Simulation summary

We ran r²SCAN on HSE06 geometries on N on O's site next to N on O's site in alpha-Al2O3 (R-3c) (charge +2, spin 1, about C1 symmetry, nucleus: Al with 5 O at 1.84 to 1.97 Å and 1 N at 2.05 Å, 2.05 Å from the atom with the most spin) and found that its ²⁷Al quadrupolar coupling constant is 4.09 MHz and its net unpaired spin inside the atomic Voronoi polyhedron is 0.032 electrons.